* SiO2(101) surface (α-cristobalite) bearing 4.9 OH/nm² as single silanols, reaction O-Ni(acac)* + N2H4 → O-Ni(NHNH2)* + Hacac (co-reactant's ligand exchange; following O-H* + Ni(acac)2 → O-Ni(acac)* + Hacac; the grafted Ni is bonded to one O and one OH of the surface), 1.63 nm² slab cell: rev-vdW-DF2//r²SCAN+rVV10 (remark: r2SCAN+rVV10 missed its lab check on barriers; a spin crossing wasn't calculated) forward barrier, highest climb from a minimum to a saddle point 1.24 eV, TS energy vs. separated reactants -0.66 eV, reverse reaction barrier, largest minimum-to-saddle-point rise 0.15 eV, overall reaction barrier, maximum energy rise from any state to a subsequent state, including product desorption 2.20 eV
* H/Ge(110) at a coverage of one H on every top-layer Ge atom, etch step (*Ge)(*GeH)2Ge• + CH3Cl(g) → (*Ge)(*GeH)2GeCl + CH3(g) (the dangling bond taking Cl from CH3Cl), periodic slab with a lateral area of 1.36 nm²: HSE06-D3(BJ)//r²SCAN+rVV10 with a CCSD(T) cluster correction (remark: this method missed its lab check on barriers; semilocal DFT tends to lower or remove radicals' barriers) barrier height ΔE‡ above the adsorbed pre-reaction complex 0.70 eV, E_TS (relative to separated reactants) 0.46 eV, reverse activation energy relative to the adsorbed products 0.72 eV, effective barrier (largest energy rise from an earlier to a later state along the pathway, including desorption) 0.70 eV
* β-Si3N4(0001) with 6.0 F and 6.0 NH per nm², etch step (*N)SiF3 + H(g) → *N• + SiHF3(g) (H• breaking the last Si-N back bond, from the Si side; once the site has reacted with 2 HF), 1.50 nm² cell: HSE06-D3(BJ)//r²SCAN+rVV10 with a ωB97M-V cluster correction (remark: r2SCAN+rVV10 missed its lab check on barriers; a lower path may exist; semilocal DFT tends to lower or remove radicals' barriers) barrier height ΔE‡ above the adsorbed pre-reaction complex 1.04 eV, E_TS (relative to separated reactants) 1.06 eV, reverse activation energy relative to the adsorbed products 0.52 eV, effective barrier (largest energy rise from an earlier to a later state along the pathway, including desorption) 1.06 eV